We ran r2SCAN+rVV10 on tetragonal K₄ZrSe₄ (P4₂/nmc, #137) and found that its particle elongation (Gibbs–Wulff construction) is 1.88, its flatness of the minimum-surface-energy crystal shape is 1, its dominant facet family's share of the equilibrium crystal shape (ECS) area is 73 %, its area-averaged γ of the equilibrium crystal shape (ECS) is 0.26 J/m^2, its 5 nm particle formation energy is -1.422 eV/atom and its sphericity Ψ of the equilibrium particle shape is 0.83.
When Ca2Pd4Al3 (Cmce) is calculated with DFT-r2SCAN, the particle elongation (Gibbs–Wulff construction) is 1.06, the flatness of the minimum-surface-energy crystal shape is 1.08, the dominant facet family's share of the equilibrium crystal shape (ECS) area is 30 %, the area-averaged γ of the equilibrium crystal shape (ECS) is 1.178 J/m^2, the 5 nm particle formation energy is -0.674 eV/atom and the sphericity Ψ of the equilibrium particle shape is 0.96.
We ran r2SCAN+rVV10 on tetragonal Ga₂BiAs (I-42d, #122) and found that its particle elongation (Gibbs–Wulff construction) is 1.04, its flatness of the minimum-surface-energy crystal shape is 1, its dominant facet family's share of the equilibrium crystal shape (ECS) area is 51 %, its area-averaged γ of the equilibrium crystal shape (ECS) is 0.661 J/m^2, its 5 nm particle formation energy is -0.048 eV/atom and its sphericity Ψ of the equilibrium particle shape is 0.95.
We ran r2SCAN+rVV10 on Ca3La3Pt4 (Amm2) and found that its particle elongation (Gibbs–Wulff construction) is 1.04, its flatness of the minimum-surface-energy crystal shape is 1.04, its dominant facet family's share of the equilibrium crystal shape (ECS) area is 18 %, its area-averaged γ of the equilibrium crystal shape (ECS) is 0.996 J/m^2, its 5 nm particle formation energy is -0.759 eV/atom and its sphericity Ψ of the equilibrium particle shape is 0.97.
When tetragonal Y₂SiSe (I4₁/amd, #141) is calculated with DFT-r2SCAN, the particle elongation (Gibbs–Wulff construction) is 1.01, the flatness of the minimum-surface-energy crystal shape is 1, the area-averaged γ of the equilibrium crystal shape (ECS) is 0.76 J/m^2, the 5 nm particle formation energy is -1.357 eV/atom, the sphericity Ψ of the equilibrium particle shape is 0.83 and the {001} Wulff area fraction is 30.3 %.
We ran r2SCAN+rVV10 on orthorhombic Au₂Sn₃ (Pnma, #62) and found that its particle elongation (Gibbs–Wulff construction) is 1.08, its flatness of the minimum-surface-energy crystal shape is 1.07, its dominant facet family's share of the equilibrium crystal shape (ECS) area is 20 %, its area-averaged γ of the equilibrium crystal shape (ECS) is 0.89 J/m^2, its 5 nm particle formation energy is 0.040 eV/atom and its sphericity Ψ of the equilibrium particle shape is 0.97.
We ran r2SCAN+U on ZnNiO2 (R-3m) and found that its particle elongation (Gibbs–Wulff construction) is 1, its flatness of the minimum-surface-energy crystal shape is 1.001, its dominant facet family's share of the equilibrium crystal shape (ECS) area is 100 %, its area-averaged γ of the equilibrium crystal shape (ECS) is 0.98 J/m^2, its 5 nm particle formation energy is -1.325 eV/atom and its sphericity Ψ of the equilibrium particle shape is 0.81.
We ran DFT-r2SCAN on Sc16O15 (R-3m) and found that its particle elongation (Gibbs–Wulff construction) is 1, its flatness of the minimum-surface-energy crystal shape is 1, its area-averaged γ of the equilibrium crystal shape (ECS) is 1.201 J/m^2, its 5 nm particle formation energy is -2.916 eV/atom and its sphericity Ψ of the equilibrium particle shape is 0.94.
When monoclinic Li₆Ba₂Mg (C2/m, #12) is calculated with r2SCAN+rVV10, the particle elongation (Gibbs–Wulff construction) is 1.07, the flatness of the minimum-surface-energy crystal shape is 1.006, the dominant facet family's share of the equilibrium crystal shape (ECS) area is 16 %, the area-averaged γ of the equilibrium crystal shape (ECS) is 0.48 J/m^2, the 5 nm particle formation energy is 0.123 eV/atom and the sphericity Ψ of the equilibrium particle shape is 0.97.
When D019 Fe₃Ga (P6₃/mmc, #194) is calculated with DFT-r2SCAN, the particle elongation (Gibbs–Wulff construction) is 1.113, the flatness of the minimum-surface-energy crystal shape is 1, the dominant facet family's share of the equilibrium crystal shape (ECS) area is 34 %, the area-averaged γ of the equilibrium crystal shape (ECS) is 1.89 J/m^2, the 5 nm particle formation energy is 0.095 eV/atom and the sphericity Ψ of the equilibrium particle shape is 0.95.
We ran r2SCAN+rVV10 on tetragonal TaCuGe₂ (P4/nmm, #129) and found that its particle elongation (Gibbs–Wulff construction) is 1.04, its flatness of the minimum-surface-energy crystal shape is 1, its dominant facet family's share of the equilibrium crystal shape (ECS) area is 32 %, its area-averaged γ of the equilibrium crystal shape (ECS) is 1.794 J/m^2, its 5 nm particle formation energy is 0.024 eV/atom and its sphericity Ψ of the equilibrium particle shape is 0.96.
We ran r2SCAN+D4 on orthorhombic Ge₂Se (Cmcm, #63) and found that its particle elongation (Gibbs–Wulff construction) is 1.15, its flatness of the minimum-surface-energy crystal shape is 4.08, its dominant facet family's share of the equilibrium crystal shape (ECS) area is 68 %, its area-averaged γ of the equilibrium crystal shape (ECS) is 0.30 J/m^2, its 5 nm particle formation energy is -0.032 eV/atom and its sphericity Ψ of the equilibrium particle shape is 0.66.
When chalcopyrite magnesium germanium diarsenide is calculated with r2SCAN+rVV10, the particle elongation (Gibbs–Wulff construction) is 1, the flatness of the minimum-surface-energy crystal shape is 1.03, the dominant facet family's share of the equilibrium crystal shape (ECS) area is 44 %, the area-averaged γ of the equilibrium crystal shape (ECS) is 0.817 J/m^2, the 5 nm particle formation energy is -0.187 eV/atom and the sphericity Ψ of the equilibrium particle shape is 0.94.
When triclinic TlPdF₆ (P-1, #2) is calculated with r2SCAN+rVV10, the particle elongation (Gibbs–Wulff construction) is 1.2, the flatness of the minimum-surface-energy crystal shape is 1.11, the dominant facet family's share of the equilibrium crystal shape (ECS) area is 21 %, the area-averaged γ of the equilibrium crystal shape (ECS) is 0.52 J/m^2 and the 5 nm particle formation energy is -1.667 eV/atom.
When tetragonal Ti₂Al₃ (P4/m, #83) is calculated with DFT-r2SCAN, the particle elongation (Gibbs–Wulff construction) is 1.11, the flatness of the minimum-surface-energy crystal shape is 1, the area-averaged γ of the equilibrium crystal shape (ECS) is 1.819 J/m^2, the 5 nm particle formation energy is -0.224 eV/atom and the sphericity Ψ of the equilibrium particle shape is 0.92.
We ran DFT-r2SCAN on NiIrO4 (Cmmm) and found that its particle elongation (Gibbs–Wulff construction) is 1.09, its flatness of the minimum-surface-energy crystal shape is 1.728, its dominant facet family's share of the equilibrium crystal shape (ECS) area is 41 %, its area-averaged γ of the equilibrium crystal shape (ECS) is 1.19 J/m^2 and its 5 nm particle formation energy is -0.854 eV/atom.
When monoclinic Fe₂Pd₅ (C2/c, #15) is calculated with DFT-r2SCAN, the particle elongation (Gibbs–Wulff construction) is 1.007, the flatness of the minimum-surface-energy crystal shape is 1.04, the dominant facet family's share of the equilibrium crystal shape (ECS) area is 18 %, the area-averaged γ of the equilibrium crystal shape (ECS) is 1.66 J/m^2, the 5 nm particle formation energy is 0.060 eV/atom and the sphericity Ψ of the equilibrium particle shape is 0.95.
When petedunnite (CaZnSi₂O₆) (C2/c, #15) is calculated with DFT-r2SCAN, the particle elongation (Gibbs–Wulff construction) is 1.1, the flatness of the minimum-surface-energy crystal shape is 1.197, the dominant facet family's share of the equilibrium crystal shape (ECS) area is 43 %, the area-averaged γ of the equilibrium crystal shape (ECS) is 0.99 J/m^2, the 5 nm particle formation energy is -2.782 eV/atom and the sphericity Ψ of the equilibrium particle shape is 0.89.
We ran r2SCAN+rVV10 on K3In4Bi4 (Immm) and found that its particle elongation (Gibbs–Wulff construction) is 1.04, its flatness of the minimum-surface-energy crystal shape is 1.09, its dominant facet family's share of the equilibrium crystal shape (ECS) area is 42 %, its area-averaged γ of the equilibrium crystal shape (ECS) is 0.368 J/m^2, its 5 nm particle formation energy is -0.211 eV/atom and its sphericity Ψ of the equilibrium particle shape is 0.95.
We ran r2SCAN+rVV10 on tetragonal Tl₂MnGeTe₄ (I-42m, #121) and found that its particle elongation (Gibbs–Wulff construction) is 1.816, its flatness of the minimum-surface-energy crystal shape is 1, its dominant facet family's share of the equilibrium crystal shape (ECS) area is 32 %, its area-averaged γ of the equilibrium crystal shape (ECS) is 0.37 J/m^2, its 5 nm particle formation energy is -0.243 eV/atom and its sphericity Ψ of the equilibrium particle shape is 0.92.
We ran r2SCAN+rVV10 on Sr2Au2Hg (P4/mbm) and found that its particle elongation (Gibbs–Wulff construction) is 1.01, its flatness of the minimum-surface-energy crystal shape is 1, its dominant facet family's share of the equilibrium crystal shape (ECS) area is 39 %, its area-averaged γ of the equilibrium crystal shape (ECS) is 0.71 J/m^2, its 5 nm particle formation energy is -0.549 eV/atom and its sphericity Ψ of the equilibrium particle shape is 0.95.
We ran r2SCAN+rVV10 on cubic Ga₄Sb₃As (P-43m, #215) and found that its particle elongation (Gibbs–Wulff construction) is 1, its flatness of the minimum-surface-energy crystal shape is 1, its area-averaged γ of the equilibrium crystal shape (ECS) is 0.71 J/m^2, its 5 nm particle formation energy is -0.088 eV/atom and its sphericity Ψ of the equilibrium particle shape is 0.938.
We ran r2SCAN+rVV10 on stannite Cu₂ZnSiTe₄ (I-42m, #121) and found that its particle elongation (Gibbs–Wulff construction) is 1, its flatness of the minimum-surface-energy crystal shape is 1.07, its dominant facet family's share of the equilibrium crystal shape (ECS) area is 41 %, its area-averaged γ of the equilibrium crystal shape (ECS) is 0.55 J/m^2, its 5 nm particle formation energy is -0.093 eV/atom and its sphericity Ψ of the equilibrium particle shape is 0.955.
We ran DFT-r2SCAN on monoclinic WGeAs (C2/m, #12) and found that its particle elongation (Gibbs–Wulff construction) is 1.01, its flatness of the minimum-surface-energy crystal shape is 1.16, its dominant facet family's share of the equilibrium crystal shape (ECS) area is 18 %, its area-averaged γ of the equilibrium crystal shape (ECS) is 1.55 J/m^2, its 5 nm particle formation energy is 0.202 eV/atom and its sphericity Ψ of the equilibrium particle shape is 0.94.